Calculated properties

- AgIn3As2S2 (P-4m2): LDA lowest optical phonon at the zone centre (negative if imaginary) 34.75 cm⁻¹
- W6Ta (R-3m): HSE12s lowest optical phonon at the zone centre (negative if imaginary) 146.5 cm⁻¹
- AlInPSb (R3m): PET-OMat-S (machine-learned potential) lowest optical phonon at the zone centre (negative if imaginary) 35.10 cm⁻¹
- Sc2PBi (P63/mmc), at 1 GPa: HISS lowest optical phonon at the zone centre (negative if imaginary) 63.13 cm⁻¹
- Cu2HfP2 (P-3m1), at 2 GPa: PBEsol lowest optical phonon at the zone centre (negative if imaginary) 117.4 cm⁻¹
- Hg3Se2Te (C2): r2SCAN lowest optical phonon at the zone centre (negative if imaginary) 27.21 cm⁻¹
- γ-CuTi-type AgTi, +2.4% uniaxial strain along [110]: HSE06 lowest optical phonon at the zone centre (negative if imaginary) 84.54 cm⁻¹
- CaMg2PAs (P3m1): r2SCAN lowest optical phonon at the zone centre (negative if imaginary) 138.2 cm⁻¹, mean lattice thermal conductivity at 300 K 6.211 W/(m K), lattice thermal conductivity across the c axis at 300 K 6.826 W/(m K), lattice thermal conductivity along the c axis at 300 K 4.981 W/(m K), mean lattice thermal conductivity at 300 K with a single isotope of each element 6.322 W/(m K)
- HfTe (I41md): r2SCAN lowest optical phonon at the zone centre (negative if imaginary) 92.84 cm⁻¹
- ordered Ta0.5Nb0.5N (P-6): PET-OMat-S (machine-learned potential) lowest optical phonon at the zone centre (negative if imaginary) 164.7 cm⁻¹
- Cs3SO4Br (P-43m): r2SCAN lowest optical phonon at the zone centre (negative if imaginary) -43.72 cm⁻¹
- AgLi4Cl5 (R3m), +1% uniaxial strain along [1-100]: r2SCAN lowest optical phonon at the zone centre (negative if imaginary) 18.82 cm⁻¹, mean electronic relative permittivity 2.611, long-wavelength refractive index (mean over directions) 1.616
- NaH (P63/mmc): PBEsol lowest optical phonon at the zone centre (negative if imaginary) 111.8 cm⁻¹, mean electronic relative permittivity 3.259, long-wavelength refractive index (mean over directions) 1.805, birefringence (extraordinary less ordinary index) -0.021 [lab value: NaH (Fm-3m): refractive index = 1.47 (at 589 nm, 298 K)]
- AgBr3 (R-3m): LDA (remark: doubtful: it relaxed to a cell whose proportions differ from the given one's by over 8%) lowest optical phonon at the zone centre (negative if imaginary) 55.83 cm⁻¹
- Al3PtTa2 (P63/mmc): SevenNet-l3i5 (machine-learned potential) lowest optical phonon at the zone centre (negative if imaginary) 61.84 cm⁻¹
- Cd2Sr2BaO5 (C2/m): HSE06 lowest optical phonon at the zone centre (negative if imaginary) -70.77 cm⁻¹